Computed values

According to LDA, Ge substituting for As (site 6 of 6) in InGa3Al2As6 (P1) (1 in 12) (remark: doubtful: it includes the strain energy of another functional's geometry) has a ΔE_sub of 1.57 eV.
According to N12, Hf on the Ta site (14-fold site) in Ta4Mo3 (I4/mmm) (on 1 of 20 sublattice sites) (remark: doubtful: it includes the strain energy of another functional's geometry) has a ΔE_sub of 0.48 eV.
At the HSE06 level, Ti on the Sc site in rock-salt scandium monoselenide (on 1 of 16 sublattice sites) (remark: doubtful: it includes the strain energy of another functional's geometry) shows a ΔE_sub of 1.10 eV.
According to GAM, Ga on the In site (next to 4 P) in In3Al3P5Sb (Pm) (on 1 of 6 sublattice sites) (remark: doubtful: it includes the strain energy of another functional's geometry) has a ΔE_sub of -0.38 eV.
At the r2SCAN+D3(BJ) level, P substituting for Se (site 2 of 2) in Cd2Zn2SSe3 (Amm2) (1 in 12) (remark: doubtful: it includes the strain energy of another functional's geometry) shows a ΔE_sub of 2.23 eV.
At the HSE06 level, V substituting for Ti (next to 8 Al and 4 Ti) in Ti3InAl2 (P4/mmm) (1 in 12) shows a ΔE_sub of 0.42 eV.
According to PET-OMat-S (machine-learned potential), Ge on the Si site in SrZnSi (P63/mmc) (on 1 of 8 sublattice sites) has a ΔE_sub of -0.29 eV.
According to MACE-MPA-0 (machine-learned potential), Ce on the Sn site (4-fold site) in Sn2GeSi3N8 (R3m) (on 1 of 4 sublattice sites) has a ΔE_sub of -1.32 eV.
At the PET-OMAD-S (machine-learned potential) level, Ga on the Ge site (4-fold site) in Ba2AuIn4Ge3 (C222) (on 1 of 9 sublattice sites) shows a ΔE_sub of -0.21 eV.
According to rev-vdW-DF2, Pd on the Cu site in Pt2CuS4 (P2/m) (on 1 of 4 sublattice sites) (remark: doubtful: it includes the strain energy of another functional's geometry) has a ΔE_sub of 0.57 eV.
According to vdW-DF3-opt1, Au on the Rh site (next to 2 Cu, 6 Mg and 6 Rh) in Mg5Rh6Cu (C2/m) (on 1 of 12 sublattice sites) (remark: doubtful: it includes the strain energy of another functional's geometry) has a ΔE_sub of -0.74 eV.
At the rMS-RPBEl level, Sb substituting for Si in chalcopyrite MgSiAs2 (I-42d) (1 in 16) (remark: doubtful: it includes the strain energy of another functional's geometry) shows a ΔE_sub of 1.51 eV.
At the PBEsol level, Br substituting for O (next to 2 Si) in Bi2Si3O9 (P63/m) (1 in 18) shows a ΔE_sub of 6.10 eV.
According to r2SCAN+rVV10, In substituting for Sn in ZrSnS4 (Pmn21) (1 in 4) has a ΔE_sub of 0.58 eV.
At the PBEsol level, Pd on the Ni site in ScNi2B (P3212) (on 1 of 18 sublattice sites) shows a ΔE_sub of -0.06 eV.
At the MACE-MPA-0 (machine-learned potential) level, Zn on the Al site (site 3 of 4) in GaAl2N2As (P3m1) (on 1 of 16 sublattice sites) shows a ΔE_sub of 2.07 eV.